Within PET-OMat-S (machine-learned potential), tetragonal intermetallic Pt2AuZn3 (P4/mmm) is found to have a volume of 15 Å³/atom.
rhombohedral In1 Sb1 Te2(11-20) (R3m) (6.4 Å thick film) was studied in r²SCAN, where its electron affinity equals 4.1 eV.
tetragonal intermetallic MgAuZn2(100) (I-4m2) (12.2 Å thick film) was studied in r2SCAN+SOC (remark: doubtful: it includes the strain energy of another functional's geometry), where its surface energy equals 1.0 J/m2.
orthorhombic Cd3 Mg2 Se2 Te3(100) (Imm2) (8.9 Å thick film) was studied in r²SCAN (remark: doubtful: the cells may differ in a second way, such as a distortion that only some of them made, so their differences needn't come from the stated change), where its electron affinity equals 3.8 eV.
hexagonal intermetallic Mg3Y3CuZn2 (P-62m) was studied in GGA-PBEsol, where its volume equals 22 Å³/atom.
Within r²SCAN, P_C (next to 3 Ta and 3 W) in trigonal tantalum tungsten molybdenum carbide (TaWMo2C4) (P3m1) (1 out of 16) is found to have a lattice constant a of 2.961 Å, a lattice constant c of 11.49 Å, a mean distance from the doped site to its 6 nearest neighbours of 2.346 Å and a change in volume per atom of 2.593 %.
hexagonal intermetallic WAl5 (P6322) was studied in SG4, where its density of states within about 0.4 eV of the Fermi level equals 0.193 states/eV per atom.
tetragonal C1 N2 Nb1 Zr2 (I4/mmm) was studied in r²SCAN, where its energy of formation equals -1.5 eV/atom.